Simulation summary

Calculations on ZrSc2Ca3As6 (space group C2/m) with DFT-r2SCAN yield a free-carrier plasma energy without interband screening of 3.19 eV, a minimum Drude plasma frequency over polarization directions of 2.49 eV, a lowest-energy plasmon of 16.19 eV, an opaque-surface solar absorptance α_sol of 59 %, a luminous transmittance T_lum for a 10 nm thin film of 43 % and a width of the hyperbolic region of 0.00 eV.
With r2SCAN+rVV10, we obtain for In2SeS2 (space group I41md) an energy separation between the two highest valence bands of 0.00 eV.